DFT results

* PtAgSn₆ (R3̄, rhombohedral): PET-OMAD-S (machine-learned potential) volume 24.5 Å³ per atom
* NbW₂MoS₈ (P3m1, trigonal), uniaxial strain ε = -1.2% along [11̄00]: rVV10 volume 18.8 Å³ per atom